rev-vdW-DF2 run on Ni-for-Si substitution at one site 0.3 Å below the Si-terminated C49-TiSi2(021) surface, cell axes ordered a < c < b (remark: the real surface would probably be partly covered by its own adatoms) finished: Δz of Ni from the topmost clean-surface atoms (positive outward) = -0.64 Å, off-centre displacement of the nickel atom = 0.71 Å, Ni–Si nearest-neighbour distance = 2.44 Å, Ni–Ti nearest-neighbour distance = 2.46 Å, AIM atomic charge q_Ni = -0.46 e, maximum host-atom displacement Δr_max = 0.29 Å